Task: estimate the r²SCAN result for Nb2TaO3 (space group P4/mmm, tetragonal).
Answer: G-modulus 164 GPa and E-modulus 409 GPa

Q: What does r2SCAN+rVV10 give for BiPbAc2Sb3 (space group P-4m2, tetragonal)?
A: The formation energy is -0.8 eV per atom.

Q: What does r²SCAN give for NaCl-type RaO?
A: The magnetization M is 0.0 μB per atom.

Task: estimate the GGA-PBE result for Ta2CeO6 (space group Pmma, orthorhombic).
Answer: magnetization M 0.0 μB per atom

Q: What does r2SCAN+rVV10 give for La2TeCl2(0001) (space group R-3m, rhombohedral)?
A: The workfunction is 3.5 eV.

Task: estimate the HSE06 result for Rb2Te (space group P-62m, hexagonal).
Answer: computed band-gap energy 2.3 eV
In experiments on Rb2Te (phase not stated), the band gap is 3.3 eV.

Task: estimate the r2SCAN+U fit to orders result for CoLiF4 (space group P21/c, monoclinic) (transition: Néel).
Answer: θ_CW (fit to energies of magnetic configurations) -223 K, magnon bandwidth from energy mapping 29 meV and magnon velocity from energy mapping 12.0 km/s

Task: estimate the r²SCAN result for TaTi3ScC5 (space group R3m, rhombohedral).
Answer: atomic volume 11 Å³/atom

Task: estimate the r²SCAN result for ZnCd2Ni2Ca (space group P6/mmm, hexagonal).
Answer: atomic volume 18 Å³/atom

Q: What does r2SCAN+rVV10 give for TlF3 (space group Pnma, orthorhombic)?
A: The G-modulus is 37 GPa and the E-modulus is 98 GPa.

Task: estimate the r2SCAN+U result for ZrMoI2Cl5 (space group Pc).
Answer: computed smallest direct gap 2.40 eV

Task: estimate the HSEsol result for SrBaI4 (space group I41/amd, tetragonal).
Answer: formation energy -1.9 eV per atom

Task: estimate the r²SCAN result for Eu2O2(SO4) (space group I-42m).
Answer: magnetization M 1.3 μB per atom

Q: What does r2SCAN+U+rVV10 give for VNbKF6 (space group Pmmm, orthorhombic)?
A: The formation energy is -3.0 eV per atom.

Q: What does r2SCAN+rVV10 give for BaHfBr6 (space group P63/m)?
A: The density is 4.71 g/cc, the ΔE vs. competing phases is 59 meV/atom and the E_coh per atom is 4.11 eV per atom.

Task: estimate the r²SCAN result for ZnLiSbO4 (space group Imma, orthorhombic).
Answer: atomic volume 11 Å³/atom

Task: estimate the r²SCAN result for Ba3Nb2Mo2O13 (space group I4/mmm).
Answer: formation energy -2.8 eV per atom

Task: estimate the DD-RSH-CAM with spin-orbit coupling result for Ruddlesden-Popper HfSr2O4 (space group I4/mmm, tetragonal).
Answer: computed band-gap energy 6.7 eV

Q: What does HSE06 give for PtPbO3 (space group P63, hexagonal)?
A: The magnetization M is 0.0 μB per atom.

Task: estimate the r²SCAN result for Mn2NaCl6 (space group C2, monoclinic).
Answer: formation energy -1.5 eV per atom

Task: estimate the r2SCAN+rVV10 result for HgTl4SeS2 (space group Ibam, orthorhombic).
Answer: G-modulus 9 GPa and E-modulus 25 GPa

Task: estimate the r2SCAN+rVV10 result for NbLa3Sb5 (space group P-62m, hexagonal) (without spin polarization).
Answer: atomic volume 28 Å³/atom

Task: estimate the r²SCAN result for Ba2KRbF6 (space group P21/m, monoclinic).
Answer: computed band-gap energy 6.8 eV

Q: What does GGA-PBE give for NbIrGe (space group Pnma)?
A: The bulk modulus B_0 is 224 GPa.

Task: estimate the r²SCAN result for K2Ag3Au3S4 (space group P-3m1).
Answer: density 5.73 g/cc, ΔE vs. competing phases 40 meV/atom and E_coh per atom 3.18 eV per atom

Task: estimate the r2SCAN+rVV10 result for Sc2Cl3 (space group C2/m, monoclinic).
Answer: atomic volume 22 Å³/atom

Task: estimate the r2SCAN+rVV10 result for SnGdKTe4 (space group P21, monoclinic) (remark: the magnetic order is undecided).
Answer: magnetization M 0.0 μB per atom

Q: What does r²SCAN give for half-Heusler RuTiSb?
A: The maximum magnetic moment on an individual atom is 0.54 μB, the spontaneous magnetization is 0.17 T, the absolute spin polarisation at the Fermi level is 47 % and the magnetic energy difference ΔE = E_other − E_FM (lowest-energy other order) is 16 meV per magnetic atom.

Q: What does HSE06 give for Al2MnTe4 (space group P-42m, tetragonal)?
A: The band gap narrowing due to parallel spin alignment (HSE06) is 0.31 eV and the HSE06 band gap in the ferromagnetic state is 1.56 eV.

Q: What does r²SCAN give for FeMnTl3S4 (space group P1, triclinic)?
A: The computed smallest direct gap is 1.37 eV.

Task: estimate the r2SCAN0 result for LaLuCl6 (space group P312).
Answer: formation energy -2.7 eV per atom

Q: What does HSEsol give for NbNaS2 (space group P-6m2, hexagonal)?
A: The formation energy is -1.4 eV per atom.